DFT results

| formula | system | functional | shortest V-Mo distance from the solute [Å] | Bader charge of the V solute [e] | Voronoi volume of the V solute [Å³] |
|---|---|---|---|---|---|
| V-doped Σ11 (332)[1-10] symmetric tilt grain boundary in bcc Mo | energetically preferred site, 0.93 nm² of boundary area per solute atom | r²SCAN | 2.51 | 0.74 | 15.0 |